Calculated properties

Calculations on an N vacancy near the interface of SiO2 on the polar faces of GaN (5.9 Å into the GaN from interface 2, the N face, (000-1), of GaN against SiO2, at a site bonded to 4 Ga) with HSE06 hybrid DFT (remark: one site in one model; not converged with the cell's size; this method missed its lab check) yield an ε(+3/+1) − E_VBM, GaN of 0.50 eV, a CTL (+3/+1) depth below the GaN CBM of 2.71 eV, a +3/+1 CTL referenced to the VBM of amorphous SiO2 of 1.58 eV and a separation between the amorphous SiO2 conduction-band edge and the +3/+1 trap level, E_C − E_t of 5.89 eV.

Calculations on an N vacancy near the interface of Si3N4 on GaN(1-100) (0.5 Å into the GaN from interface 2, at a site bonded to 3 Ga + 1 Si) with r2SCAN meta-GGA (remark: one site in one model; a metastable level in HSE06; includes a wider rearrangement of the stack; not converged with the cell's size; the same calculation in HSE06 missed its lab check) yield an ε(+2/+1) − E_VBM, GaN of 0.36 eV.

Calculations on an interface-adjacent H interstitial in the HfO2/GaN(0001) heterostructure (2.4 Å into the GaN from interface 2, the N face, (000-1), of GaN against HfO2, bonded to 1 N at charge +1, bonded to 3 Ga at charge -1) with TASK (remark: one site in one model; its depth differs with its charge; the same calculation in HSE06 missed its lab check) yield an ε(+1/-1) − E_VBM, GaN of 3.03 eV.